Calculated properties

Formula  Symmetry  Case  Functional  E_vac − EF [eV]
Ti2Ni21B6  Fm-3m, No. 225  (311) surface, spin-restricted  r2SCAN meta-GGA  4.86
Y2In  P63/mmc, No. 194  (100) surface  r2SCAN meta-GGA  3.35
BaNi3As2  C2/m, No. 12  (111) surface, spin-restricted  r2SCAN meta-GGA  3.43
Mg2IrGa3  Cmcm, No. 63  (110) surface  r2SCAN meta-GGA  4.00